{"formula": "conversion of surface-bound Al(CH3)2 and RhF6 into surface-bound Al(CH3)2F and RhF5 on Rh(111)", "xc": "r2SCAN+rVV10//rev-vdW-DF2", "remark": "this method puts whole depositions too far uphill; the energy of spin polarization is rev-vdW-DF2's; the slab's lower magnetic state isn't used", "reaction energy at infinite separation of the adsorbed species [eV]": -3.04}
{"formula": "hexagonal Ru", "sg": "#194", "case": "W(Ru) defect", "xc": "RPBE + defect scattering theory", "orientationally averaged specific residual resistivity (dilute limit) [μΩ cm per at.%]": 1.61}
{"formula": "Si(111) with one H bonded to every outermost Si atom", "case": "etch step (*Si)2SiH2 + H(g) → (*Si)SiH3 + *Si• (H• breaking the Si-Si back bond; once the site has reacted with 1 H2), in-plane supercell area: 1.15 nm2", "xc": "r2SCAN+rVV10", "remark": "not checked against measurements", "ΔE from the separated reactants to the product [eV]": -1.27}
{"formula": "clean C54 TiSi2(001) surface", "case": "C atom (bonded to 3 H and Pt; one of 2 alike) of intact adsorbed Pt(MeCp)Me3, adsorbate coverage of 0.64 per nm²", "xc": "RPBE ΔSCF on r2SCAN+rVV10 geometries", "remark": "not checked against measurements; the thin slab distorts; the surface is metastable, as it has a lower form; partly dissociated, with a bond stretched by over 18%; at best metastable, as a reacted form is lower", "C 1s XPS chemical shift vs. C bonded to 3 H and Pt in gas-phase (MeCp)PtMe3 (adsorbate-free surface work function added) [eV]": -2.35}